## bare (-111) surface of monoclinic HfO2, F atom (in F5Mo; bonded to Mo; one of 2 alike) of the adsorbed product of the step MoF6 → MoF5* + F*, adsorbate coverage of 0.76 per nm²
r2SCAN ΔSCF on r2SCAN+rVV10 geometries results
remark: its lab check passed, but had no case like this; the product may have lower forms
core-level F 1s binding energy (from the vacuum level of the adsorbate-free surface, calibrated to one measured line): 689.87 eV

## Mo2N (fcc metal with ordered N in half of its octahedral holes)(001) / bcc Mo(110) junction, written bottom/top, 3:8 surface unit cells matched, mismatch strain up to 2.4%, each crystal twisted by 8° from the previous one (close-packed rows)
r²SCAN results
remark: an idealized interface
interlayer spacing (between the lower Mo2N and the upper Mo): 2.28 Å
shortest N-Mo distance (between the lower Mo2N and the upper Mo): 2.09 Å
shortest Mo-Mo distance (between the lower Mo2N and the upper Mo): 2.49 Å

## wurtzite AlN, Si(N), dopant-favourable growth limit, (Δμ_Si, Δμ_N) = (0, -3.26) eV with respect to the elements
r2SCAN with HSE06 band edges results
remark: an unsure finite-size correction; not checked against measurements
formation energy with Fermi level at valence band top (charge +5): -2.47 eV
formation energy with Fermi level at valence band top (charge +4): -0.30 eV
formation energy with Fermi level at valence band top (charge +3): 0.40 eV

## ytterbium-doped Hf0.5Zr0.5O2, monoclinic P21/c polymorph, 18.8% cation-site substitution, 4.69% of O sites vacant as compensation, zero external stress, random alloy modelled by one Hf13Zr13Yb6O61 SQS
GGA-PBEsol results
remark: not checked against measurements; 4f levels left out
computed band gap (counting any defect levels): 3.67 eV

## gold at the Σ9 (114)[1-10] symmetric tilt grain boundary in bcc molybdenum, Γ = 1/0.84 atoms/nm²
r²SCAN results
remark: only its sign was checked against measurements
Rice-Wang change in the work of separation per solute atom (negative if embrittling) (solute left where the cleavage finds it): -0.92 eV
change in the work of separation per area (solute left where the cleavage finds it): -0.17 J/m²

## β-Si3N4(0001) surface with 6.0 NH2/nm² and 6.0 NH/nm², reaction N-SiCl3* + NH3 → N-SiCl2(NH2)* + HCl (co-reactant's ligand exchange; following N-H* + SiCl4 → N-SiCl3* + HCl; the grafted Si is bonded to one NH of the surface), in-plane supercell area 1.50 nm²
ωB97M-V//r2SCAN+rVV10 results
remark: not checked against measurements
adsorption energy before reaction (negative if bound): -0.34 eV
reaction energy (from the separated reactants to the separated products): 0.26 eV
reaction energy (from the separated reactants to the adsorbed products, before desorption): -0.76 eV
desorption energy of the gaseous product: 1.01 eV

## the gas-phase reaction Zr(NH2)(NMe2)3 → Zr(NMe2)3 + NH2
a collision-limit estimate on PBE0-D3(BJ) results
remark: not checked against measurements
log10 of an upper bound on the high-pressure rate constant in s⁻¹ (200 °C): -27.2
log10 of an upper bound on the high-pressure rate constant in s⁻¹ (300 °C): -19.4
log10 of an upper bound on the high-pressure rate constant in s⁻¹ (400 °C): -14.0

## [Co(NH3)2(H2O)4]2+ in water, oct., spin mult. 4
B3LYP-D4/C-PCM with no outer waters results
bond length from Co to ammonia: 2.133 Å
shortest bond length from Co to water: 2.155 Å
longest bond length from Co to water: 2.167 Å